Simulation summary

Within ωB97M-V//ωB97X-D3(BJ), the dissociative attachment process e + SiCl2(CO) → Cl⁻ + SiCl(CO) in the gas phase (remark: not checked against measurements) is found to have a thermochemical threshold energy at 0 K of 0.34 eV.
gaseous TiI2⁺ (doublet, cation of: titanium diiodide) was studied in ωB97X-D3(BJ), where its zero-point energy equals 0.047 eV.
A surface C atom (bonded to 3 H and Si; 0.5 Å below the surface's top heavy atom; one of 4 alike) of α-cristobalite SiO2(101) with 4.9 Si-CH3 per nm² was studied in r²SCAN ΔSCF on r²SCAN+rVV10 geometries (remark: its lab check passed, but had no case like this), where its core-level C 1s binding energy (from the vacuum level, calibrated to one measured line) equals 289.20 eV.
the gas-phase dissociation B2(OH)4⁺ → HOBB(OH)2⁺ + OH (parent molecule: tetrahydroxydiboron) was studied in ωB97M-V//ωB97X-D3(BJ) (remark: not checked against measurements; a structure keeps a stray imaginary mode; the ion is at best metastable), where its dissociation energy at 0 K equals 2.83 eV.
Within PBE0-D3(BJ)//ωB97X-D3(BJ), the gas-phase reaction HfCl4 + Si(OCH3)(OSiH3)3 → Hf(OSi(OSiH3)3)Cl3 + CH3Cl (second reactant: a molecular model of a methoxy group; surface modeled: silica) (remark: not checked against measurements) is found to have a reaction enthalpy at 298 K of -34.6 kJ/mol.
Within r2SCAN, an In atom (bonded to 5 O; 2.57 Å from the defect) at an O vacancy (charge +2; the missing O was bonded to 2 In and 1 Zn; nearest metals Zn at 2.0 Å, In at 2.5 Å, In at 2.6 Å, Zn at 2.8 Å and Zn at 3.0 Å) in amorphous InGaZnO4 cooled from the melt at 270 K/ps (remark: not checked against measurements; a learned potential made the glass; includes a lasting rearrangement of the glass; without the cell's charged background, about 0.2 eV higher per unit of positive charge; with the core hole its sign may differ) is found to have an initial-state In 1s binding-energy shift (relative to its element's mean in the defect-free film) of -0.11 eV and an initial-state In 1s binding-energy shift (relative to the same atom without the defect) of 0.20 eV.
Within PBEsol on HSE06 geometries, Ta on Si's site in diamond cubic Si in Fd-3m (charge 0, spin 1/2, about D2d symmetry, nucleus: Si with 4 Si at 2.35 to 2.36 Å, 5.98 Å from the atom with the most spin, mean of 8 alike) (remark: the isotropic part lacks core polarization) is found to have an isotropic ²⁹Si hyperfine coupling a of -0.36 MHz and an axial ²⁹Si hyperfine coupling b (A∥ = a + 2b) of -0.42 MHz.
A substitutional ruthenium impurity at the aluminum site in GaAl7N8 in Cm, No. 8 (chemically ordered alloy, 4b site, 4 N neighbors, mean bond length 1.89 Å) was studied in r²SCAN with HSE06 band edges (remark: less sure for a partly filled d or f shell; the host's gap may be too narrow), where its transition level above valence band (-1/-2) equals 4.42 eV and its transition level below conduction band (-1/-2) equals 0.80 eV.
the CsCl-type RhAl(110)–C–CsCl-type RhAl(110) junction with 8 C atoms per nm² (stacking from bottom to top, close-packed rows parallel) was studied in r²SCAN + Landauer transport (remark: this method missed its lab check on sharp joins of pure metals; an idealized interface), where its specific resistance equals 1.92 fΩ m², its mean electron reflection probability equals 44.3 % and its Landauer conductance per area equals 0.2307 ×10¹⁵ S/m².
Within LDA, a 3-layer stack of GaSe in AbbA CaaC AbbA stacking (stacking written from the bottom layer up, anion sites capitalized) (remark: not checked against measurements) is found to have a lattice constant (fixed at the lone layer's) of 3.706 Å, an electrostatic potential step (vacuum above minus below) of 0.0 mV and an out-of-plane 2D polarization (positive upward) of 0.000 pC/m.
Within ωB97M-V//ωB97X-D3(BJ), the gas-phase protolysis Ni(CH2CHCH2)Cp + CH3OH → Ni(CH3O)Cp + CH3CHCH2 (remark: this method missed its lab check on activation energies; spin-contaminated) is found to have an activation enthalpy at 298 K (from separated reactants, singlet path) of 67.8 kJ/mol.
the isolated neutral La–Tl diatomic system (lowest-lying state found, classical elastic scattering, repulsive part of the interaction, vs. relative kinetic energy) was studied in scalar-relativistic r²SCAN (remark: not checked against measurements), where its momentum-transfer cross section (at 100 eV) equals 6.22 Å², its momentum-transfer cross section (at 300 eV) equals 4.00 Å², its momentum-transfer cross section (at 1000 eV) equals 2.34 Å² and its momentum-transfer cross section (at 3000 eV) equals 1.31 Å².
the aqueous-phase Si-H cleavage reaction between HCl and the SiH(SiH3)2-H cluster representing silicon (extra explicit H2O: 3, etchant: 1 mol/L, preassociated, pathway: direct, no adduct) was studied in r²SCAN-D4/SMD//B3LYP-D4 (remark: this method missed its lab check; the change with temperature is unreliable), where its log10 of the Eyring rate per bond in s⁻¹ (80 °C, 1 mol/L of preassociated etchant) equals -2.8.
A substitutional iron impurity at the silicon site in 3C-carborundum (defect conc. 1E20/cm3, q = -1, 5 unpaired e⁻, excl. free-carrier scattering) was studied in HSE06 (partly with r²SCAN force constants) + T-matrix and Boltzmann transport (remark: the same calculation in r2SCAN missed its lab check on dopants that give free carriers; leaves out scattering by the defect's spin or reorientation; may not be converged in the phonon mesh), where its lattice thermal conductivity at 300 K (with only the defect's mass change) equals 337 W/(m K).
Within r2SCAN, amorphous Si2N2O with one added Li atom (defect charge +1, energetically preferred site of each cell, arithmetic mean over cells) (remark: a learned potential made the glass; the guest binds to a flaw of the glass in some cells) is found to have a Bader charge of Li of 0.91 e and a net spin moment of 0 μB.
Within ωB97M-V/SMD//B3LYP-D4, the aqueous cleavage of the Si-O bond of Si(OSiH3)2(CH3)-OSiH3 (a cluster model of a low-k organosilicate) by HF with HCl (3 further explicit waters, etchant at 1 mol/L, its parts already together, associative path) (remark: this method missed its lab check) is found to have a Gibbs energy of the reactant complex relative to the separated reactants (25 °C) of 30.5 kJ/mol, a Gibbs energy of the first transition state relative to the separated reactants (Si-F forms and 3 H transfers, 25 °C) of 75.4 kJ/mol, a Gibbs energy of the first intermediate relative to the separated reactants (adduct, 25 °C) of 53.0 kJ/mol, a Gibbs energy of the second intermediate relative to the separated reactants (adduct, 25 °C) of 53.9 kJ/mol and a Gibbs energy of the product complex relative to the separated reactants (25 °C) of 17.4 kJ/mol.
Ti-O scission by HO2⁻(aq) (no O-O scission in the anion, TiO2 modeled as the cluster Ti(OH)3-OTi(OH)3) (explicit solvation by 3 further H2O, 1 mol dm⁻³ etchant, mechanism in which the metal first coordinates the new ligand) was studied in ωB97M-V/SMD//B3LYP-D4 (remark: this method missed its lab check; includes the metal's uptake of water; the metal may hold too few waters; forms with a further bridge, which can be much lower, were left out), where its electronic energy of the reactant complex relative to the separated reactants equals -130.8 kJ/mol, its electronic energy of the first transition state relative to the separated reactants (Ti-O forms) equals -111.8 kJ/mol, its electronic energy of the first intermediate relative to the separated reactants (with the bond whole and a new group other than water on the metal) equals -119.9 kJ/mol, its electronic energy of the second transition state relative to the separated reactants (H transfer) equals -102.3 kJ/mol, its electronic energy of the second intermediate relative to the separated reactants (with the bond whole and a new group other than water on the metal) equals -137.6 kJ/mol and its electronic energy of the third transition state relative to the separated reactants (Ti-O forms and 2 H transfers) equals -130.2 kJ/mol.
Within RPBE at r²SCAN's lattice, the complex formed by a substitutional carbon impurity at the oxygen site and a substitutional carbon impurity at the oxygen site in α-aluminium oxide (charge -1, C1 symmetry, local vibrational mode: the highest of 2) (remark: its lab check passed, but had no case like this) is found to have a harmonic wavenumber of 981 cm-1.
Within r2SCAN, an unsupported 3.04-nm-thick nanosheet with (110) faces, made of nickel monoaluminide (NiAl) in Pm-3m, No. 221 (15 atomic layers thick, [001] transport at 300 K, states projected onto atom-centered spheres) is found to have a share of the ballistic conductance (layer 1 from the top, Al/Ni) of 8.2 %, a share of the ballistic conductance (layer 2 from the top, Al/Ni) of 6.8 %, a share of the ballistic conductance (layer 3 from the top, Al/Ni) of 6.8 %, a share of the ballistic conductance (layer 4 from the top, Al/Ni) of 6.4 %, a share of the ballistic conductance (layer 5 from the top, Al/Ni) of 6.0 % and a share of the ballistic conductance (layer 6 from the top, Al/Ni) of 6.2 %.
Within r2SCAN, Ta at the coincidence interface of Cu(111) with Ta-terminated WC-type TaN(0001) (substituting on the most open Cu site, one solute atom per 0.66 nm², matched at 4:3 surface cells, rotated by 30°, TaN strained by -0.6% and -0.6%) (remark: not checked against measurements; an idealized interface, with no sites tried inside the TaN) is found to have a segregation energy from a substitutional site in bulk Cu (negative if bound) of -0.66 eV.
Within r²SCAN on r²SCAN+rVV10 geometries, Si-for-Hf substitution at the (010)-plane 180° ferroelectric domain wall in o-phase (Pca2_1) HfO2 (with the tetragonal pattern kept and the polar layers in register, at -1% biaxial strain across the polar axis, charge 0, defect at (0, 0, 0) of the non-polar parent's cell, one defect per 53 Å² of wall) (remark: not checked against measurements; the wall slides freely from some places; the wall is held partway through a step, so it depends on the defects' spacing) is found to have a binding energy to the wall (positive if they attract) of 0.795 eV.
Within rev-vdW-DF2, RhCl* + * → Rh* + Cl* on Rh(111), with * a surface site (remark: this method missed its lab check) is found to have an activation barrier from the adsorbed reactant of 0.23 eV.
Within r²SCAN-D4//ωB97X-D3(BJ), the gas-phase silylation Mo(CH2CHCH2)Cp(CO)2 + Si2H6 → Mo(SiH3)Cp(CO)2 + SiH3CH2CHCH2 (remark: not checked against measurements) is found to have a reaction enthalpy at 298 K of 52.4 kJ/mol.
NH on NH-precovered Ru(0001) (precoverage 5.9 nm⁻²) (lateral cell area: 1.02 nm²) was studied in rev-vdW-DF2 (remark: this method missed its lab check on clean surfaces), where its formation energy (against NH3(g) and H2(g)) equals -0.38 eV and its change in adsorption energy from the clean surface (positive if weaker) equals 0.43 eV.